First-principles data

When tetragonal PbSi₅N₈ in I4̄ is calculated with PET-OMat-S (machine-learned potential), the ΔEf is -0.61 eV per atom. When NbVO5 in Cc is calculated with GGA-PBE, the theoretical Eg (direct) is 2.156 eV. When monoclinic Pb₄Zn₂SeTe₅ in Pm (+1% uniaxial strain along [100], other dimensions held) is calculated with GGA-PBE, the average nearest-neighbour interatomic distance is 2.852 angstrom, the shortest bond length from Se to its first coordination sphere is 2.931 angstrom and the maximum first-shell bond length around selenium is 3.195 angstrom. We ran MACE-MPA-0 (machine-learned potential) on orthorhombic MnFe₂Co₃Ni₆ in Pmm2 and found that its cell volume per atom is 11.3 A^3/atom.